Computed values

The band of the symmetric C-H stretch of CH3 bonded to two Al (one mode per cell) at the reacting site after the step O-SiMe3* + Al2Me6 → O-Al2Me5* + SiMe4 (earlier: SiMe3(NMe2) binds at O-H and loses NMe2 as HNMe2) on hydroxylated (101) face of α-cristobalite SiO$_2$ with 4.9 OH nm⁻² present as single silanols (1.6 nm² supercell) was studied in rev-vdW-DF2 (remark: the product may have lower forms), where its mean length of the stretching bonds equals 1.105 Å.